Crystal & Case & Theory & Remark & ΔE‡ relative to the adsorbed reactants [eV] & Transition-state energy minus the sum of the isolated reactant energies [eV] & Reverse barrier from the adsorbed products [eV] & Overall activation energy (maximum energy rise from any state to any later state, desorption included) [eV] \\
\hline
a-SiO2 (1.4 free OH nm⁻²) & etch step (*O)Si(OH)3 + H2O(g) → *OH + Si(OH)4(g) (H2O breaking the last Si-O back bond; once the site has reacted with 2 H2O), Si site with initial Si-O bond lengths of 1.62, 1.63, 1.63 and 1.64 Å, cleavage of the 1.64 Å bond, 1.45 nm² surface cell & HSE06-D3(BJ)//r²SCAN+rVV10 with a ωB97M-V cluster correction & r2SCAN+rVV10 missed its lab check on barriers; a higher saddle may lie on the way; one patch of a glass that a learned potential made; one site of one small amorphous model; the barrier may be largely the molecule's release from another site; the surface is metastable, as it has a lower form & 2.07 & 0.78 & 1.06 & 2.14 \\